Calculated properties

shorted SrRuO3(001)/BaTiO3(001)/SrRuO3(001) MFM stack (tetragonal P4mm ferroelectric, RuO2 electrode termination), 17 cation layers, BaO-terminated, -3% biaxial strain, cubic perovskite SrRuO3 strained to match the film, abrupt interfaces, single domain by LDA on r2SCAN+rVV10 geometries (remark: the same calculation in r2SCAN+rVV10 missed its lab check; sensitive to the k-mesh; sensitive to spin; carriers spilled into the film in r2SCAN+rVV10, so barriers and fields reflect a pinned band edge, not the interface; includes any change in the interface's bonding) -> electron barrier with polarization pointing away from the electrode minus that with it pointing toward the electrode 1.22 eV
wurtzite Al0.67Sc0.33N(0001) film sandwiched between Ti-terminated TiN(111) electrodes under short-circuit conditions, 8 cation planes thick, ordered alloy with zigzag chains of the rarer cation, rock-salt TiN strained to fit the film, single domain, with 1/3 N added for each outermost cation at its top interface, at the top electrode by spin-polarized r2SCAN+rVV10 on geometries relaxed without spin (remark: the same calculation in r2SCAN+rVV10 missed its lab check; the electrode is strained by up to 5.6%; an interface reacted; carriers spilled into the film in r2SCAN+rVV10, so barriers and fields reflect a pinned band edge, not the interface; includes any change in the interface's bonding) -> electron barrier with polarization pointing away from the electrode minus that with it pointing toward the electrode -2.00 eV
ferroelectric Pca2_1 Hf0.5Zr0.5O2(111) film sandwiched between Ru(0001) electrodes under short-circuit conditions, 6 cation planes thick, ordered alloy, hcp Ru strained to fit the film, abrupt single-domain model, polarization counted from cubic fluorite, with 1/2 F added for each outermost cation at its top interface, at the bottom electrode by PBEsol on r2SCAN+rVV10 geometries (remark: the same calculation in r2SCAN+rVV10 missed its lab check; includes any change in the interface's bonding) -> electron barrier with polarization pointing away from the electrode minus that with it pointing toward the electrode -0.16 eV
a shorted capacitor of polar (Pca21) Hf0.5Zr0.5O2 (001) between Mo(110) electrodes, 8 cation planes thick, ordered alloy, bcc Mo strained to fit the film, abrupt single-domain model, polarization counted from cubic fluorite, with 1 O removed for each outermost cation at its top interface, at the bottom electrode by TASK on r2SCAN+rVV10 geometries (remark: the same calculation in r2SCAN+rVV10 missed its lab check; includes any change in the interface's bonding) -> electron barrier with polarization pointing away from the electrode minus that with it pointing toward the electrode -0.13 eV
ferroelectric Pca2_1 Hf0.5Zr0.5O2(001) film sandwiched between Ti-terminated TiN(111) electrodes under short-circuit conditions, 8 cation planes thick, ordered alloy, rock-salt TiN strained to fit the film, abrupt single-domain model, polarization counted from cubic fluorite, with 1/2 O removed for each outermost cation at its top interface, at the bottom electrode by TASK on r2SCAN+rVV10 geometries (remark: the same calculation in r2SCAN+rVV10 missed its lab check; includes any change in the interface's bonding) -> electron barrier with polarization pointing away from the electrode minus that with it pointing toward the electrode 0.43 eV
tetragonal P4mm PbTiO3(001) ferroelectric capacitor with Pt(001) electrodes under short-circuit boundary conditions, 25 cation planes thick, ending in TiO2, fcc Pt strained to fit the film, abrupt single-domain model by r2SCAN+rVV10 (remark: this method missed its lab check; includes any change in the interface's bonding) -> electron barrier with polarization pointing away from the electrode minus that with it pointing toward the electrode 0.45 eV, Φ_n(P away from electrode) − Φ_n(P toward electrode), scaled to a thick film 0.46 eV, effective screening length of the metal–ferroelectric interface 0.022 Å
ferroelectric Pca2_1 Hf0.5Zr0.5O2(001) film sandwiched between W(110) electrodes under short-circuit conditions, 8 cation planes thick, ordered alloy, bcc W strained to fit the film, abrupt single-domain model, polarization counted from cubic fluorite, with Al in place of all the outermost cations and 1/2 O removed for each outermost cation at its top interface, at the bottom electrode by r2SCAN+rVV10 (remark: this method missed its lab check; includes any change in the interface's bonding) -> electron barrier with polarization pointing away from the electrode minus that with it pointing toward the electrode -0.39 eV, Φ_n(P away from electrode) − Φ_n(P toward electrode), scaled to a thick film -0.41 eV, effective screening length of the metal–ferroelectric interface -0.033 Å
shorted SrRuO3(001)/PbTiO3(001)/SrRuO3(001) MFM stack (tetragonal P4mm ferroelectric, SrO electrode termination), film: 25 cation layers, termination: TiO2, electrodes: SrRuO3 (cubic perovskite) strained to the film, model: abrupt single-domain by PBEsol on r2SCAN+rVV10 geometries (remark: the same calculation in r2SCAN+rVV10 missed its lab check; sensitive to spin; carriers spilled into the film in r2SCAN+rVV10, so barriers and fields reflect a pinned band edge, not the interface; includes any change in the interface's bonding) -> electron barrier with polarization pointing away from the electrode minus that with it pointing toward the electrode 1.67 eV